1. monoclinic NdAl₃(BO₃)₄ (C2/c, #15): r2SCAN meta-GGA stiffness matrix element C46 11.3 GPa
2. Sr₂LaMoO₆ (P2₁/c, #14): r2SCAN+U stiffness matrix element C44 52.7 GPa, stiffness matrix element C55 41.9 GPa, stiffness matrix element C66 63.0 GPa, stiffness matrix element C15 0.5 GPa, stiffness matrix element C25 13.9 GPa, stiffness matrix element C35 -15.7 GPa
3. Cu8Al (I4/mmm): r2SCAN meta-GGA stiffness matrix element C11 260 GPa, stiffness matrix element C12 72.8 GPa, stiffness matrix element C13 141 GPa, stiffness matrix element C33 192 GPa, stiffness matrix element C44 92.7 GPa, stiffness matrix element C66 26.0 GPa
4. BaPtSn2Ge (I4mm): r2SCAN meta-GGA stiffness matrix element C11 124 GPa, stiffness matrix element C12 38.6 GPa, stiffness matrix element C13 49.7 GPa, stiffness matrix element C33 122 GPa, stiffness matrix element C44 40.8 GPa, stiffness matrix element C66 35.5 GPa
5. Cs2ZrCl6 (Fm-3m): r2SCAN+rVV10 stiffness matrix element C11 23.4 GPa, stiffness matrix element C12 11.6 GPa, stiffness matrix element C44 10.3 GPa
6. LaY5Ag4 (P4/mmm): r2SCAN meta-GGA stiffness matrix element C11 89.9 GPa, stiffness matrix element C12 42.9 GPa, stiffness matrix element C13 38.7 GPa, stiffness matrix element C33 75.1 GPa, stiffness matrix element C44 32.2 GPa, stiffness matrix element C66 26.8 GPa
7. La₈Mg₂Zn (C2/m, #12): r2SCAN meta-GGA stiffness matrix element C46 9.5 GPa
8. thiourea (CH₄N₂S) (Pnma, #62): r2SCAN+rVV10 stiffness matrix element C11 17.9 GPa, stiffness matrix element C12 3.7 GPa, stiffness matrix element C13 10.9 GPa, stiffness matrix element C22 30.3 GPa, stiffness matrix element C23 3.6 GPa, stiffness matrix element C33 29.6 GPa
9. La2Rh2Zn (C2/c): r2SCAN meta-GGA stiffness matrix element C11 113 GPa, stiffness matrix element C12 62.1 GPa, stiffness matrix element C13 71.1 GPa, stiffness matrix element C22 117 GPa, stiffness matrix element C23 82.5 GPa, stiffness matrix element C33 121 GPa
10. Cu3MgFe2O8 (R-3m): r2SCAN+U stiffness matrix element C11 284 GPa, stiffness matrix element C12 157 GPa, stiffness matrix element C13 130 GPa, stiffness matrix element C33 301 GPa, stiffness matrix element C44 56.9 GPa, stiffness matrix element C14 23.1 GPa
11. YNi₆Zn₆ (Immm, #71): r2SCAN meta-GGA stiffness matrix element C44 36.3 GPa, stiffness matrix element C55 56.5 GPa, stiffness matrix element C66 41.4 GPa
12. beta-RbSiH₃: r2SCAN meta-GGA stiffness matrix element C11 22.4 GPa, stiffness matrix element C12 11.2 GPa, stiffness matrix element C13 3.6 GPa, stiffness matrix element C22 20.1 GPa, stiffness matrix element C23 3.6 GPa, stiffness matrix element C33 27.6 GPa
13. TiSbS₄ (C2/m, #12): r2SCAN+rVV10 stiffness matrix element C46 -20.2 GPa
14. MnRh₄Ga₅ (P4/mmm, #123): r2SCAN meta-GGA stiffness matrix element C11 267 GPa, stiffness matrix element C12 107 GPa, stiffness matrix element C13 144 GPa, stiffness matrix element C33 202 GPa, stiffness matrix element C44 80.8 GPa, stiffness matrix element C66 78.5 GPa
15. Mg2PdPt (I4/mmm): r2SCAN meta-GGA stiffness matrix element C11 187 GPa, stiffness matrix element C12 71.9 GPa, stiffness matrix element C13 108 GPa, stiffness matrix element C33 136 GPa, stiffness matrix element C44 77.3 GPa, stiffness matrix element C66 59.5 GPa
16. CrRh₂Ir (P4/mmm, #123): r2SCAN meta-GGA stiffness matrix element C11 408 GPa, stiffness matrix element C12 173 GPa, stiffness matrix element C13 174 GPa, stiffness matrix element C33 434 GPa, stiffness matrix element C44 203 GPa, stiffness matrix element C66 205 GPa